Calculated properties

PBEsol on rescaled r2SCAN geometries gives cleavage through a sheet of S on Cu sites in the (111) plane of Cu (space group #225) (sulfur sheet concentration 9.04/nm², equivalent to 1 in every 2 primitive planar cells, neutral supercell, split at an interlayer distance of 2.06 Å) (remark: not checked against measurements) a rigid ΔW_sep per S atom (doped minus pure crystal) of -1.19 eV, a maximum traction under rigid separation (estimated at the r2SCAN peak-traction opening) of 12.0 GPa and a relative change in cohesive strength vs. the pure crystal (estimated at the r2SCAN peak-stress separation) of -49.0 %.